First-principles data

With HSE, we obtain for K₂MgZrSe₃S (C2/m) (C2/m order with 44% unlike pairs) a formation energy of -1.50 eV per atom.
With r²SCAN, we obtain for GeSe₂ (germanium diselenide) (Fdd2) a volume of 30.4 Å³ per atom.
Calculations on GaSF (Amm2) with r2SCAN+D3(BJ) (remark: doubtful: two programs disagree under rev-vdW-DF2) yield a volume of 18.5 Å³ per atom.
With HSE, we obtain for Ta6O (C2/m) (at 9 GPa) a density of states within about 0.4 eV of the Fermi level of 0.418 states/eV per atom.
Calculations on LiRhS₂ (R3̄m) with r²SCAN yield a volume of 15.8 Å³ per atom.
With PET-MAD-S 1.6 (machine-learned potential), we obtain for Sc4CdCu2Zn (R-3m) an elastic constant C44 of 38.11 GPa, a Poisson's ratio (Hill average) of 0.285, a longitudinal speed of sound in a polycrystal of 4.990 km/s, a transverse speed of sound in a polycrystal of 2.738 km/s and an elastic Debye temperature of 343.5 K.
With PET-OMAD-S (machine-learned potential), we obtain for B₆Bi (R3̄m) a formation energy of 0.16 eV per atom.
With WC, we obtain for Ca₄Rh₂Au₂CN (I4/mmm) a volume of 18.9 Å³ per atom.
Calculations on LaCuTa2O7Cl (P4/mmm) with r²SCAN yield a lattice constant a of 3.872 Å, a lattice constant c of 11.77 Å, a density of 6.702 g/cm³ and a mean distance to the nearest neighbour of 2.049 Å.
Calculations on In5Ga3As5Sb3 (R3m) (+1.2% biaxial strain in the (0001) plane) with vdW-DF-cx yield a calculated band gap of 0.00 eV.
With DD-PBE0, we obtain for GaBr₂I (C2/m) a calculated smallest direct gap of 4.720 eV.
Calculations on PtNi₇ (P6̄m2) (-2.4% biaxial strain in the (0001) plane) with PBEsol+DMFT yield a largest lasting moment of a d shell in the paramagnet of 0.440 μB, a largest instantaneous moment of a d shell of 1.049 μB and a mass enhancement of the quasiparticles of 2.242.
Calculations on BaSrCl₄ (P4/mmm) with TASK yield an electron effective mass of 0.83 electron masses.
With r²SCAN, we obtain for Mo₂Si (P3̄1m) (+0.75% biaxial strain in the (0001) plane) a volume of 17.7 Å³ per atom.
Calculations on AgCdInSe₃ (Cm) (Cm order with 57% unlike pairs) with SevenNet-l3i5+D3(BJ) (machine-learned potential) yield a bulk modulus of 49 GPa.
Calculations on La₃SnC₂ (I4/mmm) with MACE-MPA-0 (machine-learned potential) yield a bulk modulus of 62 GPa.